HF-induced Si–Si bond scission in the silicon model cluster Si(SiH3)F2–SiH3 in the aqueous phase, extra explicit waters: 2, etchant: 1 M, mechanism: associative by DLPNO-CCSD(T)/CBS//B3LYP-D4 plus ωB97M-V/SMD solvation (remark: this method missed its lab check) → Δ‡G at 25 °C (greatest increase from the reactants or any preceding local minimum) 105.2 kJ/mol, per-bond log10 TST rate (rate in s⁻¹) for 1 M etchant at T = 25 °C -5.6
bare (-111)-oriented monoclinic HfO2 surface, ordered monolayer of the phosphonic acid C8H19O3P (R-PO(OH)2 → RPO3H* + H*, R = octyl, H* on a surface anion), 2-molecule cell, 4.58 molecules/nm² by optB88-vdW on rev-vdW-DF2 geometries (remark: not checked against measurements; a proton has passed between the heads, so the equation gives their average form) → energy of reaction per attached molecule starting from the unfunctionalised substrate and the gas (negative if downhill) -3.56 eV
clean TiN(100) vs. a-SiO2 with 4.1 OH/nm², initial uptake of MoOCl4 after the inhibitor butanal (100 Pa; a full layer wherever it stays), at 10 Pa precursor by transition-state theory on r²SCAN+rVV10 (no better than guessing on published processes) (remark: this method missed its lab check on sticking probabilities; first steps on ideal surfaces, not a film's selectivity; one patch of a glass that a learned potential made; the limits are for a further step that takes 1 s or no time; the slab has a lower form; this approach missed its lab check on selectivity) → lower bound of log10 of the TiN(100)-to-SiO2 uptake-rate ratio at 250 °C -6.3, lower bound of log10 of the TiN(100)-to-SiO2 uptake-rate ratio at 400 °C -8.3, lower bound of log10 of the TiN(100)-to-SiO2 uptake-rate ratio at 550 °C -9.4, upper estimate of the log10 relative uptake rate, TiN (100) versus SiO2, at 250 °C 1.2, upper estimate of the log10 relative uptake rate, TiN (100) versus SiO2, at 400 °C 1.8, upper estimate of the log10 relative uptake rate, TiN (100) versus SiO2, at 550 °C 2.2
amorphous Si40C44H60 (SiC:H, [H] = 42 at.%), reaction Si-H + NH3 → Si-NH2 + H2 of one molecule with one Si-H bond, one representative bond, length 1.49 Å, reacting Si center with 2 H and 2 C neighbors, departing H with 1 Si by r²SCAN+rVV10 (remark: the glass is a bond-switching model) → ΔE_ZPE (free gas + empty glass → pre-reactive complex) 0.07 eV, transition-state ΔZPE with respect to the free molecule and the bare glass -0.06 eV, ΔE_ZPE for the reaction of the free gas with the empty glass, with the by-product removed to the gas phase -0.16 eV
gas-phase dissociation Al(allyl)Me2⁺ → AlMe2 + allyl⁺ by ωB97M-V//ωB97X-D3(BJ) (remark: not checked against measurements) → dissociation energy D_0 3.28 eV
reaction of adsorbed AlH(CH3)2Cl with adsorbed Ti(CH3)Cl2 to give adsorbed Al(CH3)2Cl and adsorbed TiH(CH3)Cl2 on Al-terminated γ-TiAl(110) by rev-vdW-DF2 (remark: this method missed its lab check; a bond is so stretched that an adsorbate may be little more than its pieces; the saddle is only one stage's, and another may be higher; the barrier may be far too high, as the path may not begin at the reactant's lowest pose; the path may not begin at the reactant's pose; DFT didn't follow the whole path) → reaction barrier referenced to the separately adsorbed reactants 0.31 eV
bare, unpassivated (110) RuAl, C atom (in C2H6Al; bonded to 3 H and Al, and to Ru of the surface) of reacted AlMe2Cl (split into C2H6Al (on Ru) and Cl (on Al and Ru)), areal coverage of 1.00 per square nanometer by r²SCAN ΔSCF on r²SCAN+rVV10 geometries (remark: not checked against measurements; other products may be lower) → C 1s core-level shift (CLS) referenced to C coordinated by 3 H and Al in the free AlMe2Cl molecule, aligned to the vacuum level by adding the adsorbate-free surface's work function -1.63 eV, initial-state part of the C 1s shift (relative to C bonded to 3 H and Al in gaseous AlMe2Cl, after adding the adsorbate-free surface's work function) 1.24 eV, final-state (screening) part of the C 1s shift (relative to C bonded to 3 H and Al in gaseous AlMe2Cl, after adding the adsorbate-free surface's work function) -2.87 eV
the reaction Cu(CH3C(CH2)CH3)* → Cu* + CH3C(CH2)CH3* on Al-terminated θ-CuAl2(001) by harmonic transition-state theory on r²SCAN+rVV10//rev-vdW-DF2 (remark: the same calculation in rev-vdW-DF2 missed its lab check on barriers; the surface itself rearranges; the saddle has no imaginary mode on a rigid slab; the saddle is mainly another motion than the bond's breaking) → log10 of the backward rate constant in site⁻¹ s⁻¹ at 300 °C and unit coverages 3.4
amorphous In-Ga-Zn oxide (In:Ga:Zn = 1:1:2), O atom (bonded to 3 In and 1 Zn; 3.09 Å from the defect) at an O vacancy holding two H (charge +2; as one H on metal and a hydroxyl; the missing O was bonded to 3 In and 1 Zn; nearest metals Zn at 1.9 Å, In at 2.0 Å, In at 2.3 Å, In at 2.9 Å and Zn at 3.7 Å) by r2SCAN meta-GGA (remark: not checked against measurements; a learned potential made the glass; without the cell's charged background, about 0.2 eV higher per unit of positive charge; with the core hole its sign may differ) → initial-state contribution to the O 1s binding energy shift from the average over O atoms in the defect-free film 0.48 eV, ΔE_B(O 1s, initial state) with respect to the same site in the defect-free cell 0.15 eV
gaseous VCl⁺, quartet, cation of: vanadium monochloride by ωB97X-D3(BJ) → distance between V and Cl 2.126 Å
InGaZnO4 in the amorphous phase, O atom (bonded to 2 Ga and 1 Zn; 3.58 Å from the defect) at an O vacancy holding two H (charge 0; as two H on metals; the missing O was bonded to 3 In and 1 Zn; nearest metals In at 2.1 Å, In at 2.3 Å, Zn at 2.3 Å, In at 2.4 Å and Zn at 2.9 Å) by r2SCAN meta-GGA (remark: such values missed their lab check; a learned potential made the glass; includes a lasting rearrangement of the glass) → ¹⁷O quadrupole coupling constant (C_Q) 3.94 MHz, EFG asymmetry parameter η 0.68
α-cristobalite SiO2(101) with 4.9 single silanols per nm², band of the O-H stretch of OH bonded to Si (3 modes per cell) at the reacting site before the step O-H* + MoOCl4 → O-MoOCl3* + HCl, 1.6 nm² cell by rev-vdW-DF2 (remark: such values missed their lab check in r2SCAN+rVV10) → intensity-weighted centroid of the harmonic frequencies 3621 cm⁻¹
graphene-supported single Ni adatom by transition-state theory on r²SCAN+rVV10 (remark: this method missed its lab check on barriers) → Γ_hop per path in the easiest direction at 25 °C 1.8e+08 s⁻¹, Γ_hop per path in the easiest direction at 100 °C 1.3e+09 s⁻¹, Γ_hop per path in the easiest direction at 250 °C 1.3e+10 s⁻¹, Γ_hop per path in the easiest direction at 400 °C 4.7e+10 s⁻¹
hydroxylated monoclinic ZrO2(-111), with 4.5 bridging OH per nm², reaction C4H9O2* + H2O → C4H10O2 + OH* at a full inhibitor layer of butanal (bound by butanal + H* → C4H9O*; 3.0 per nm²), 1.33 nm² cell, gas at 10 Pa by transition-state theory on r²SCAN+rVV10 (remark: this method missed its lab check on layers' densities and losses; a higher saddle may lie on the way) → log10 of the net turnover frequency in s⁻¹ at 150 °C, neglecting competing reactions -12.2, log10 of the net turnover frequency in s⁻¹ at 250 °C, neglecting competing reactions -6.7, log10 of the net turnover frequency in s⁻¹ at 350 °C, neglecting competing reactions -4.4, log10 of the net turnover frequency in s⁻¹ at 450 °C, neglecting competing reactions -2.8
bilayer of α-In2Se3 (fourfold side down) sliding from AbBcA BcCaB to AbBcA CaAbC stacking, stacking listed bottom to top, anions in uppercase by optB86b-vdW (remark: not checked against measurements; a layer's own planes slip at some shifts, so it may keep its form only by symmetry) → in-plane lattice parameter a constrained to the monolayer value 4.047 Å
OH adsorbed on a free monolayer of WSe2, coverage 0.66 per nm², intact by HSE06-D3//r²SCAN+rVV10 (remark: not checked against measurements) → adsorption energy (negative if bound) -0.42 eV